an O vacancy near the interface of amorphous SiO2 on amorphous InGaZnO4 (0.7 Å into the amorphous InGaZnO4 from interface 2, at a site bonded to 1 In + 1 Si + 1 Zn) was studied in TASK (remark: one site in one model; a metastable level in HSE06; the glass itself may hold the carrier; the same calculation in HSE06 missed its lab check), where its thermodynamic transition level ε(+1/0) relative to the valence band maximum of amorphous InGaZnO4 equals 2.17 eV.